DFT results

In5GaAl3Sb3As6 in No. 157 by PET-OMAD-S (machine-learned potential) => shear modulus (Hill average) 26.02 GPa, Young's modulus (Hill average) 67.09 GPa, highest zone-centre vibration of the computed cell 313.6 cm⁻¹, energy of mixing from Ga2AlSbAs2 and In2AlSbAs2 in the P3m1 structure -3.865 meV/atom